Simulation summary

## hexagonal BaAs2O6 (P6_3/mcm), evaluated at temperature T = 600 K
r2SCAN meta-GGA results
percentage ratio of third-order to harmonic forces under classical thermal sampling: 16
percentage of the inverse lifetime of heat-carrying phonons due to four-phonon collisions: 6
percentage of lattice thermal conductivity from wave-like tunnelling: 7

## monoclinic Ba2SiO2S2 (P2_1/m)
r2SCAN meta-GGA results
vibrational free energy F_vib at T = 50 K: 51 meV atom⁻¹
vibrational free energy F_vib at T = 100 K: 48 meV atom⁻¹
vibrational free energy F_vib at T = 200 K: 32 meV atom⁻¹
vibrational free energy F_vib at T = 298 K: 6 meV atom⁻¹
vibrational free energy F_vib at T = 600 K: -110 meV atom⁻¹
vibrational free energy F_vib at T = 1000 K: -321 meV atom⁻¹